Crystal, Case, Method, Remark, ¹⁷O C_Q [MHz], Electric field gradient asymmetry parameter
a-InGaZnO4 (cooling rate 270 K/ps), "O atom (bonded to 1 In, 1 Ga and 1 Zn; 2.77 Å from the defect) at an O vacancy holding one H (charge -1; as H on metal; the missing O was bonded to 2 In, 1 Ga and 1 Zn; nearest metals Zn at 1.8 Å, In at 1.8 Å, Ga at 1.9 Å, In at 2.7 Å and Ga at 3.3 Å)", r2SCAN meta-GGA, "such values missed their lab check; a learned potential made the glass; it may ionize in a larger cell; metals trap two of the electrons, and in HSE06 such forms are almost never as stable as charge +1; includes a lasting rearrangement of the glass", 5.41, 0.38